Task: estimate the r2SCAN on r2SCAN+rVV10 geometries result for the reaction Si-O + HCl → Si-Cl + H-O of one molecule with one Si-O bond in SiO₂ glass of ordinary density modelled by the bond-switching method (lowest among the bonds of this kind examined) (remark: barely checked against measurements; the glass is a bond-switching model; probably about 0.2 eV too low, to judge by coupled cluster on molecules; the attacked bond doesn't fully break).
Answer: TS energy (relative to the isolated molecule and bare glass) 0.77 eV